Task: estimate the r²SCAN+rVV10 result for gamma-sodium tetrafluoroberyllate.
Answer: magnetization M 0.00 μB/atom

Task: estimate the r2SCAN meta-GGA result for LaNiCd (space group Cmcm).
Answer: magnetization M 0.00 μB/atom

Task: estimate the r2SCAN meta-GGA result for Na₃PO₄ (trisodium phosphate) (space group Pmn2₁, orthorhombic).
Answer: magnetization M 0.00 μB/atom

Q: What does r2SCAN meta-GGA give for Gd₂Mo₃O₁₂ (gadolinium molybdate) (space group P4̄2₁m, tetragonal) (remark: the magnetic order is undecided)?
A: The magnetization M is 0.00 μB/atom.

Q: What does r2SCAN meta-GGA give for Al1 As8 Ga7 (space group F4̄3m, cubic)?
A: The magnetization M is 0.00 μB/atom.

Q: What does r²SCAN+U give for Ni7 O21 Sr9 (space group R3̄c, rhombohedral) (remark: the magnetic order is undecided)?
A: The magnetization M is 0.00 μB/atom.

Task: estimate the r²SCAN+rVV10 result for Ag2 Cs1 Na1 Te2 (space group C2/m, monoclinic).
Answer: magnetization M 0.00 μB/atom

Task: estimate the DFT (PBEsol) result for Au6 Cs8 Na1 (space group R3̄, rhombohedral).
Answer: magnetization M 0.00 μB/atom